DFT results

[ωB97X-D3(BJ)] the reactant complex of the gas-phase protolysis Nb(OH)Cl4 + H2O → Nb(OH)2Cl3 + HCl, singlet: Nb-Cl distance (bond that the reaction breaks) = 2.33 Å, Nb-Cl Mayer bond order (bond that the reaction breaks) = 1.04, H-O distance (bond that the reaction breaks) = 0.97 Å, H-O Mayer bond order (bond that the reaction breaks) = 0.94, Nb-O distance (bond that the reaction forms) = 2.31 Å, Nb-O Mayer bond order (bond that the reaction forms) = 0.37
[ωB97X-D3(BJ)] NbCl5 + GeH4 → NbHCl4 + GeH3Cl ligand-exchange transition state in the gas phase, singlet path: Nb-Cl distance (breaking bond) = 2.55 Å, Nb-Cl Mayer bond order (breaking bond) = 0.64, Ge-H distance (breaking bond) = 1.81 Å, Ge-H Mayer bond order (breaking bond) = 0.30, Nb-H distance (forming bond) = 1.80 Å, Nb-H Mayer bond order (forming bond) = 0.60
[ωB97X-D3(BJ)] homogeneous gas-phase protolytic reaction between Nb(NH2)2Cl3 and NH3 producing Nb(NH2)3Cl2 and HCl: Nb-Cl distance (reacting bond in the first reactant) = 2.34 Å, Nb-Cl Mayer bond order (reacting bond in the first reactant) = 1.02, Hirshfeld charge on the Nb in the first reactant = 0.81 e, H-N distance (reacting bond in the second reactant) = 1.01 Å, H-N Mayer bond order (reacting bond in the second reactant) = 1.00